4H-SiC, Pt substitutional on C, 4H, C(k) site, q = +2, defect concentration 1×10²⁰ cm⁻³, free-carrier scattering neglected, directionally averaged / r2SCAN + T-matrix and Boltzmann transport (remark: this method missed its lab check on dopants that give free carriers) / lattice thermal conductivity κL at 300 K in the mass-only approximation for defect scattering: 131 W/mK